- gaseous Zr(SH), name: (sulfanyl)zirconium: PBE0-D3(BJ)//ωB97X-D3(BJ) (remark: not checked against measurements; a ground state's spin is unsure; the neutral has a lower form; this method's vertical and adiabatic electronic energies are in an impossible order, so at least one is poor) adiabatic EA (anion rearranges during geometry optimization) 2.51 eV
- ZrSiO4 (I41/amd), La on Zr's site next to interstitial H, charge -1, spin 1/2, about C1 symmetry, nucleus: La with 8 O at 2.31 to 2.57 Å, part of the defect, 3.74 Å from the atom with the most spin: r2SCAN on HSE06 geometries (remark: this charge is never the stable one) site spin magnetisation (Voronoi-cell integration) 0.004 electrons
- YCoSi2 (Cmcm): TASK (remark: not checked against measurements) ballistic conductance per unit area across the (001) plane 0.748 ×10¹⁵ S/m², ballistic conductance per unit area across the (100) plane 0.623 ×10¹⁵ S/m², ballistic conductance per unit area across the (010) plane 0.323 ×10¹⁵ S/m², ballistic conductance per unit area across the (110) plane 0.612 ×10¹⁵ S/m², ballistic conductance per unit area across the (101) plane 0.698 ×10¹⁵ S/m², ballistic conductance per unit area across the (011) plane 0.733 ×10¹⁵ S/m²
- Si(111)-2×2 with adatoms plus rest atoms, clean, C atom (in CH3; bonded to 3 H, and to Si of the surface) of reacted AlMe2Cl (split into CH3AlCl (on Si) and CH3 (on Si)), coverage 0.65 per nm²: r2SCAN ΔSCF on r2SCAN+rVV10 geometries (remark: not checked against measurements; the real surface's full reconstruction is left out; other products may be lower) C 1s photoelectron binding-energy shift ΔE_b, taking C bonded to 3 H and Al in gaseous AlCl(CH3)2 as zero -0.94 eV, initial-state part of the C 1s binding-energy shift relative to C bonded to 3 H and Al in gas-phase AlMe2Cl 1.03 eV, ΔBE_final(C 1s) vs. gas-phase AlMe2Cl, C with 3 H and Al neighbours -1.97 eV
- ordered Hf0.5Zr0.5O2 (Pc), nitrogen interstitial defect (N(i)), net spin 1 μB at charge +4 and 0 μB at charge +3, in a metastable form at charge +3: DFT-HSE06 (remark: one charge is never the lowest (negative U); an unsure charge correction; such values missed their lab check) effective vibrational energy ħΩ of the charge +4 state along the +4/+3 configuration coordinate 34 meV, Franck–Condon relaxation energy in charge state +3 after a vertical transition from charge state +4 1.96 eV, Huang–Rhys factor S for relaxation in charge state +3 from the geometry of charge state +4 44, effective vibrational energy ħΩ of the charge +3 state along the +4/+3 configuration coordinate 41 meV, free-to-bound emission linewidth at 0 K (electron capture in charge state +4) 0.66 eV
- water attack on cluster-modeled SiGe (Si(OH)3-Ge(GeH3)3) with Si-Ge bond rupture in aqueous solution, 3 further explicit waters, in pure water, associative path: LC-ωPBE-D3(BJ)/SMD//B3LYP-D4 (remark: this method missed its lab check) ΔG(INT3) vs. separated reactants (bond broken, new group on the center, 25 °C) 56.0 kJ/mol, Gibbs free energy of the fourth transition state (H transfer) relative to the separated reactants at 25 °C 54.4 kJ/mol, free energy of the product complex with respect to the isolated reactants at 25 °C -72.8 kJ/mol
- gaseous WCl5(SMe2), name: pentachloro(dimethyl sulfide)tungsten: G0W0@ωB97X-D3(BJ)//ωB97X-D3(BJ) (remark: not checked against measurements) E_B of occupied level 13 (numbered from the HOMO, degenerate levels grouped) 14.2 eV, E_B of occupied level 14 (numbered from the HOMO, degenerate levels grouped) 14.7 eV, E_B of occupied level 15 (numbered from the HOMO, degenerate levels grouped) 15.4 eV, E_B of occupied level 16 (numbered from the HOMO, degenerate levels grouped) 15.8 eV, E_B of occupied level 17 (numbered from the HOMO, degenerate levels grouped) 16.5 eV, E_B of occupied level 18 (numbered from the HOMO, degenerate levels grouped) 20.9 eV
- rutile germanium dioxide (P4_2/mnm), zinc atom occupying a germanium lattice site (Zn(Ge)), charge +1, spin 3/2, about C2h symmetry, nucleus: O with 3 Ge at 1.88 to 1.90 Å, 4.8 Å from the atom with the most spin, mean of 2 alike: DFT-HSE06 ¹⁷O A-tensor eigenvalue of smallest magnitude 0.84 MHz, ¹⁷O principal hyperfine coupling constant (middle by magnitude) 0.96 MHz, ¹⁷O HFC principal value A_ii (greatest in magnitude) -4.39 MHz, core spin-polarisation contribution to A_iso(¹⁷O) 1.45 MHz
- oxidative addition Rh(CH2CHCH2)(CO)2(g) + CH4(g) → RhH(CH2CHCH2)(CH3)(CO)2(g): ωB97X-D3(BJ) (remark: a species has a lower, rearranged form) C···H separation in the product after cleavage of this bond 2.39 Å, Mayer bond index for the cleaved C-H bond in the product 0.07, length of the newly formed Rh–C bond in the product 2.11 Å, Rh-C Mayer BO (bond formed, product) 0.88, length of the newly formed Rh–H bond in the product 1.57 Å, Rh-H Mayer BO (bond formed, product) 0.83
- reaction Mo((CH3)3CNH)((CH3)3CN)N* → Mo((CH3)3CN)2N* + H* on Mo/N-terminated β-Mo2N(001): r2SCAN+rVV10//rev-vdW-DF2 (remark: this method puts whole depositions too far uphill; the program warned about an electronic state) energy of reaction with all species adsorbed separately 0.04 eV
- Hf(HCl)(NH)Cl3 adsorbate on the Hf/N-terminated HfN(100) facet: r2SCAN+rVV10//rev-vdW-DF2 (remark: the same calculation in rev-vdW-DF2 missed its lab check; some starts fell apart, so it may be short-lived) formation energy referenced to solid Hf and gas-phase HCl, NH3 and H2 -10.45 eV
- TaSi2 (tantalum disilicide) (P6_222), free-standing (10-11) slab, 0.78 nm thick,, 20 atomic layers, both faces Si-terminated and cut 0.67 Å above the next Si layer, 300 K, current along [11-2-3]: PBEsol on rescaled r2SCAN geometries (remark: not checked against measurements) ballistic Landauer conductance per unit width at μ − E_F = -0.2 eV 1.90 G₀/nm, ballistic Landauer conductance per unit width at μ − E_F = -0.1 eV 1.63 G₀/nm, ballistic Landauer conductance per unit width at μ − E_F = +0.1 eV 2.68 G₀/nm, ballistic Landauer conductance per unit width at μ − E_F = +0.2 eV 3.40 G₀/nm